Crystal & Theory & Distance to the nearest Al atom (at the easiest hop's saddle) [Å] & Height above the clean surface's outermost atom (at the easiest hop's saddle) [Å] & Magnitude of its Hirshfeld spin moment (at the easiest hop's saddle) [μB] \\
\hline
one adsorbed C atom on an Al(100) substrate & r²SCAN+rVV10 & 1.91 & -0.58 & 0.00 \\